First-principles data

We ran r²SCAN with half a core hole on an O atom (neighbours Ga at 1.81 Å (which has 4 O), Ga at 1.89 Å (6 O), In at 2.03 Å (5 O); 2.52 Å from the defect) at an O vacancy (charge 0; the missing O was bonded to 2 In and 2 Ga; nearest metals Ga at 1.8 Å, In at 1.8 Å, Ga at 2.2 Å, In at 2.8 Å and Ga at 3.5 Å) in amorphous InGaO_x (In/Ga = 1/2) (spectral broadening 1 eV, measured ZnO peak used as the energy calibration standard) (remark: not checked against measurements; a learned potential made the glass; includes a lasting rearrangement of the glass) and found that its peak absorption cross section at the oxygen K edge (1st peak out of 2) is 0.73 Mb and its O K-edge XAS peak cross-section (peak 2 of 2) is 1.11 Mb.
We ran r²SCAN on a C vacancy near the interface of Al2O3 on 4H-SiC(0001) (1.4 Å into the 4H-SiC from interface 1, the Si face, (0001), of 4H-SiC against Al2O3, at a site bonded to 4 Si, Fermi level at the VBM of 4H-SiC, against graphite) (remark: one site in one model; not checked against measurements) and found that its formation energy of the defect with charge q = 0 is 4.53 eV, its formation energy of the defect with charge q = -1 is 7.15 eV and its formation energy of the defect with charge q = -2 is 9.49 eV.
When the etch step CCl4(g) → CCl3 (near the surface, with no covalent bond to it) + Cl (on 2 Zr), where the CCl3 is held as a cation (CCl4 breaking its C-Cl bond) on bare monoclinic ZrO2(001) (1.07 nm² cell) is calculated with RPBE//r²SCAN+rVV10 (remark: not checked against measurements; the saddle may be that of another motion; the surface is metastable, as it has a lower form), the E(TS) − E(adsorbed state) is 0.84 eV, the energy of the transition state relative to the isolated reactants is 1.21 eV, the energy barrier for the back reaction is 0.08 eV and the overall barrier (largest rise from any state to a later one) is 1.21 eV.
We ran transition-state theory on r²SCAN+rVV10 on the reaction Ti(NMe2)3* → Ti(NMe2)2* + NMe2* (further dissociation; following Ti(NMe2)4 → Ti(NMe2)3* + NMe2*; the grafted Ti is bonded to three Al of the surface) on uncovered Al(111) surface (1.10 nm² surface cell) (remark: not checked against measurements; a structure isn't fully relaxed) and found that its log10 k (k in s⁻¹) at 100 °C is 0.9, its log10 k (k in s⁻¹) at 200 °C is 3.4, its log10 k (k in s⁻¹) at 300 °C is 5.0 and its log10 k (k in s⁻¹) at 400 °C is 6.1.